Simulation summary

formula  space group  method  result
tetragonal Fe5Sn7  I4mm  DFT (r2SCAN)  theoretical electronic band gap 0.00 eV
rhombohedral CaUO4  R-3m  DD-r²SCANH with spin-orbit coupling  difference between the lowest direct and fundamental band gaps (E_dir − Eg) in DD-r2SCANH 0.29 eV